We ran r²SCAN+rVV10 on ordered Na0.5Li1.5BeTeS (No. 8) (remark: doubtful: the cell and its end members may not have kept one structure) and found that its energy of mixing from NaLi3Be2S4 and NaLi3Be2Te4 in the Cm structure is 22.41 meV/atom.